Calculated properties

Within r2SCAN, CaCoHf2N4 [Cmcm] is found to have an effective mass of holes in the c direction of 1.6 m₀, a hole effective mass along [100] of 2.8 m₀ and a mh* (∥ b) of 3.0 m₀.

Within r2SCAN, Cd2P2O7·2H2O [P-1] is found to have a m* of holes at 9° from the normal to (100) of 6.8 m₀ and an effective mass of holes at 19° to the ab-plane normal of 14 m₀.

Within r2SCAN+U, LaFe2SnO6 [P1] is found to have a hole mass 18° off [011] of 7.1 m₀, a hole mass 6° off [11−1] of 16 m₀ and a hole mass 24° off [111] of 39 m₀.

Cs2USeBr5 [I4mm] was studied in r2SCAN+U, where its hole effective mass in the ab plane equals 3.9 m₀ and its effective mass of holes in the c direction equals 2.0 m₀.

Within r2SCAN+rVV10, C8H12CaN2O8 [P21/c] is found to have an effective mass of holes in the c direction of 2.1 m₀ and a mh* (∥ b) of 2.5 m₀.

Within r2SCAN+rVV10, NaLiIn2Cl4 [P1] is found to have a hole effective mass mh* at 16° from [010] of 0.20 m₀, a m* of holes at 16° from the normal to (100) of 0.82 m₀ and an effective mass of holes at 19° to the ab-plane normal of 1.5 m₀.

LaP7 [P21/c] was studied in r2SCAN, where its hole mass 24° off the c-axis equals 0.99 m₀, its m* of holes at 24° from the normal to (100) equals 1.5 m₀ and its mh* (∥ b) equals 3.0 m₀.

YFeCrO5 [P21/c] was studied in r2SCAN+U, where its effective mass of holes at 4° to the ab-plane normal equals 0.64 m₀, its hole mass 4° off the a-axis equals 2.5 m₀ and its mh* (∥ b) equals 4.4 m₀.

Within r2SCAN, KCdBe2F8 [C2/m] is found to have a mh* (∥ b) of 1.3 m₀, an effective mass of holes along c* of 5.0 m₀ and a hole effective mass along [100] of 41 m₀.

BaPtTeO6 [P312] was studied in r2SCAN, where its hole effective mass in the ab plane equals 8.6 m₀ and its effective mass of holes in the c direction equals 5.5 m₀.

Within r2SCAN, BaPbGeO4 [P212121] is found to have a mh* (∥ b) of 1.5 m₀, an effective mass of holes in the c direction of 3.2 m₀ and a hole effective mass along [100] of 6.0 m₀.

Within r2SCAN, SrZnO2 [I-42d] is found to have a hole effective mass in the ab plane of 2.8 m₀ and an effective mass of holes in the c direction of 0.97 m₀.

Within r2SCAN+rVV10, gadolinium chloride (GdCl3) [Cmcm] is found to have an effective mass of holes in the c direction of 0.55 m₀, a hole effective mass along [100] of 3.6 m₀ and a mh* (∥ b) of 4.1 m₀.

AuAlSe2 [C2] was studied in r2SCAN+rVV10, where its mh* (∥ b) equals 0.81 m₀, its hole mass 16° off the c-axis equals 3.9 m₀ and its m* of holes at 16° from the normal to (100) equals 8.1 m₀.

Within r2SCAN+U, Ni5(PO4)4 [P-1] is found to have a hole mass 24° off [111] of 3.4 m₀, a hole mass 15° off [1−10] of 5.3 m₀ and a hole mass 15° off [10−1] of 22 m₀.

LiMgVO4 [Cmcm] was studied in r2SCAN, where its hole effective mass along [100] equals 0.86 m₀, its mh* (∥ b) equals 3.9 m₀ and its effective mass of holes in the c direction equals 4.0 m₀.